DFT results

r2SCAN predicts that a free-standing 2.98 nm thick (001) film of TiSi2 in Fddd, no. 70 (with a the shortest axis and c the longest, 14 atomic layers, with 5.1 N atoms/nm² adsorbed in an ordered layer on the top face) (remark: this method missed its lab check on elements' work functions; magnetic here, unlike the bulk, perhaps spuriously) has an electron work function W, mean of the top and bottom sides of 3.98 eV.